Crystal & Symmetry & Case & Theory & Remark & Surface energy per unit area [J/m2] \\
\hline
O$_{3}$RhY & Cmcm & (023) slab & r2SCAN & may be polar & 1.91 \\
GaAlSb2 & R3m & (01-18) surface & r2SCAN & - & 0.61 \\
CaCu$_{2}$S$_{2}$ & P$\bar{3}$m1 & (01$\bar{1}$2) slab & r²SCAN+rVV10 & - & 0.66 \\
half-Heusler HfRhSb & - & (331) slab & r2SCAN & may be polar & 1.92 \\
Cs3Ga7Si6Sb4 & F-43m & (100) surface & r²SCAN+rVV10 & perhaps lowered by a distortion & 0.65 \\
O$_{12}$ScY$_{7}$ & C2/c & (11$\bar{1}$) slab & r2SCAN & - & 1.31 \\
BNi & I4$_{1}$/amd & (110) slab, non-spin-polarized & r2SCAN & - & 1.61 \\
CuNa$_{2}$O$_{8}$S$_{2}$ & C2/m & (10$\bar{1}$) slab & r²SCAN+U & - & 0.29 \\
GdGa18B5N24 & P1 & (11-2) surface & r2SCAN & - & 1.47 \\
InMgNiPd & F$\bar{4}$3m & (331) slab, non-spin-polarized & r2SCAN & - & 1.27 \\
CLa$_{31}$Te$_{23}$Y & P1 & (011) slab & r²SCAN+rVV10 & - & 0.99 \\
KMoPb$_{14}$S$_{16}$ & I4/mmm & (110) slab & r²SCAN+rVV10 & - & 0.40 \\
Ge$_{2}$SeTe & Pmc2$_{1}$ & (001) slab & r²SCAN+rVV10 & - & 0.24 \\
Sc2NiGe6 & Cmmm & (100) surface, no spin & r2SCAN & - & 1.07 \\
Ga4Te3S & R3m & (11-20) surface & r²SCAN+rVV10 & - & 0.79 \\
Zn3BeO4 & Pmn21 & (120) surface & r2SCAN & - & 1.20 \\